* zinc-blende GeSi [F-43m], Gd on Ge's site: HSE (remark: not converged with the cell's size; a charge may not be stable; not checked against measurements; 4f levels left out) ε(+/0) − Ev 0.25 eV, Ec − ε(+/0) 0.84 eV, ε(0/-) − Ev 0.31 eV, Ec − ε(0/-) 0.78 eV
* monoclinic HfO2 [P21/c], interstitial Hf, net spin 1 μB at charge +1 and 0 μB at charge 0, in a metastable form at charge +1: DD-r2SCAN ε(+/0) − Ev 5.24 eV, Ec − ε(+/0) 1.34 eV
* 4H-SiC, Os at the Si position, quasi-cubic Si site, spin moment 2 μB in charge state +2 and 1 μB in charge state +1: DD-r2SCAN ε(2+/+) − Ev 0.51 eV, Ec − ε(2+/+) 3.00 eV
* GaAs, O interstitial: DD-RSH-CAM (remark: a lower state may be missing; spin-orbit coupling matters here, and is left out; this method missed its lab check) ε(0/2-) − Ev 1.23 eV, Ec − ε(0/2-) 0.34 eV
* monoclinic GaAl7N8 [Cm, no. 8], H interstitial, alloy with ordered site occupancies: G0W0@r2SCAN + r2SCAN relaxation energies (remark: a lower state may be missing; the host's gap may be too narrow; not converged with the cell's size; not checked against measurements) ε(+/-) − Ev 3.39 eV
* wurtzite GaN [P63mc], interstitial Mo, net spin 2 μB at charge +4 and 3 μB at charge +3, in a metastable form at charge +4: HSE ε(4+/3+) − Ev 0.36 eV, Ec − ε(4+/3+) 2.85 eV
* cubic Y2O3, Pt interstitial: HSE (remark: a lower state may be missing; spin-orbit coupling matters here, and is left out; less sure for a partly filled d or f shell; a charge may not be stable; the carriers may be the host's own; the host's gap may be too narrow; this method missed its lab check) ε(2-/3-) − Ev 5.56 eV, Ec − ε(2-/3-) 0.09 eV
* rutile TiO2 [P4_2/mnm, no. 136], B at the O position: DD-RSH-CAM (remark: an unsure finite-size correction) ε(5+/4+) − Ev 3.49 eV, Ec − ε(5+/4+) 0.59 eV
* Ge, substitutional Cu: r2SCAN with HSE06 band edges + a hydrogenic model with r2SCAN's band mass (remark: an unsure finite-size correction; spin-orbit coupling matters here, and is left out; less sure for a partly filled d or f shell; this method missed its lab check) ε(0/-) − Ev 0.01 eV, Ec − ε(0/-) 0.75 eV [expt.: Ge (Fd-3m): defect level above the valence band = 0.04321 eV (for Cu, acceptor, ionization energy), defect level below the conduction band = 0.26 eV (for Cu, acceptor)]
* B-Nb2O5, Mo interstitial: G0W0@r2SCAN + r2SCAN relaxation energies (remark: a lower state may be missing; less sure for a partly filled d or f shell; a charge may not be stable; the host's gap is unsure; not converged with the cell's size; not checked against measurements) ε(2+/+) − Ev 3.01 eV
* baddeleyite (ZrO2), Si at the Zr position, charge-state-specific ground-state geometry: r²SCAN (remark: not checked against measurements) ε(+/0) − Ev 0.11 eV, ∂(ε(+1/0) − E_VBM)/∂P -36 meV/GPa, d[EC − ε(+1/0)]/dP 37 meV/GPa
* O2 group replacing one Se atom in a suspended 1T-SnSe2 monolayer: dielectric-dependent range-separated hybrid r2SCAN (remark: one charge is never the lowest in HSE06 (negative U); such values missed their lab check) ε(+/0) − Ev 0.50 eV, Ec − ε(+/0) 1.86 eV, vacuum-referenced (+1/0) charge transition level -6.54 eV
* α-GeSe [Pnma, no. 62], N interstitial: DD-RSH-CAM (remark: a lower state may be missing; this method missed its lab check) ε(+/-) − Ev 0.20 eV, Ec − ε(+/-) 1.09 eV
* beta-Ga2O3, complex formed by interstitial O and interstitial O, charge-state-specific ground-state geometry: r²SCAN (remark: not checked against measurements) ε(2+/0) − Ev 0.44 eV, ∂(ε(+2/0) − E_VBM)/∂P 5 meV/GPa, d[EC − ε(+2/0)]/dP 40 meV/GPa
* 2H-WSe2 [P6_3/mmc, no. 194], F at the Se position: DD-RSH-CAM (remark: this method missed its lab check) ε(+/0) − Ev 0.72 eV, Ec − ε(+/0) 0.79 eV, ε(0/-) − Ev 1.38 eV, Ec − ε(0/-) 0.13 eV
* β-MoSi2, Al interstitial: HSE (remark: an unsure finite-size correction; a charge may not be stable; a lower state may be missing; the guest may have taken a host atom's site; this method missed its lab check) ε(3+/2+) − Ev 0.22 eV, Ec − ε(3+/2+) 0.31 eV, ε(2+/+) − Ev 0.25 eV, Ec − ε(2+/+) 0.28 eV
* 2H-MoSe2, Sb at the Mo position: r2SCAN+rVV10 with HSE06 band edges (remark: a charge may not be stable; this method missed its lab check) ε(+/0) − Ev 0.06 eV, Ec − ε(+/0) 1.34 eV, ε(-/2-) − Ev 1.33 eV, Ec − ε(-/2-) 0.07 eV
* cubic CeO2, Zn at the Ce position: DD-RSH-CAM (remark: r2SCAN misplaces the host's 4f levels) ε(+/0) − Ev 1.92 eV, Ec − ε(+/0) 3.21 eV, ε(0/2-) − Ev 2.17 eV, Ec − ε(0/2-) 2.97 eV
* interstitial O in amorphous In-Ga-Zn oxide (In:Ga:Zn = 1:4:1), at a site where it rests at charge 0 as a peroxide ion, with O bonded to Ga at 1.96 Å, In at 2.28 Å, and O bonded to Ga at 1.97 Å, Ga at 2.11 Å: HSE (remark: a learned potential made the glass; not checked against measurements, and a related check on crystals missed; one site in one model) ε(0/2-) − Ev 1.85 eV
* an adatom of Al on free-standing monolayer 1T-HfSe2: r2SCAN+rVV10 (remark: a shallow level, mostly set by the cell's size; depends on the cell's size; such values missed their lab check) ε(+/0) − Ev 0.75 eV, Ec − ε(+/0) 0.21 eV, vacuum-referenced (+1/0) charge transition level -5.15 eV
* β-Si3N4 [P63/m], B on Si's site next to P on Si's site, in its lowest form at each charge: DD-r2SCAN (remark: its two charges lie on unlike sites or axes; not checked against measurements) ε(+/0) − Ev 0.87 eV, ∂(ε(+1/0) − E_VBM)/∂P -4 meV/GPa, d[EC − ε(+1/0)]/dP 18 meV/GPa
* amorphous indium gallium zinc oxide (In:Ga:Zn = 5:1:6 in atomic ratio) with interstitial oxygen, at a site where it rests at charge 0 as a peroxide ion, with O bonded to Zn at 2.00 Å, In at 2.18 Å, and O bonded to Zn at 2.05 Å, In at 2.20 Å, In at 2.34 Å: HSE (remark: a learned potential made the glass; not checked against measurements, and a related check on crystals missed; one site in one model; includes a lasting rearrangement of the glass) ε(0/2-) − Ev 1.32 eV
* cubic GaAl3P4 [P-43m, no. 215], Bi at the P position, alloy with ordered site occupancies: DD-RSH-CAM (remark: spin-orbit coupling matters here, and is left out) ε(+/0) − Ev 0.30 eV, Ec − ε(+/0) 2.15 eV
* low quartz (SiO2), Fe at the Si position, charge-state-specific ground-state geometry: r²SCAN (remark: not checked against measurements) ε(0/-) − Ev 2.10 eV, ∂(ε(0/-1) − E_VBM)/∂P 37 meV/GPa, d[EC − ε(0/-1)]/dP 56 meV/GPa